DFT results

At the r2SCAN level, the (11-20) facet of NiTeSe (P3m1) (5.6 Å thin film) shows a work function φ of 4.8 eV.

According to LDA, the (100) surface of PtPdGeSi (Pmn21) (5.4 Å film) has a work function φ of 4.9 eV.

According to PBE, the (11-20) facet of LaY intermetallic (R3m) (7.4 Å thin film) has a work function φ of 2.8 eV.

According to LDA, the (110) surface of TiAl (Pmmm) (7.1 Å film) has a work function φ of 4.4 eV.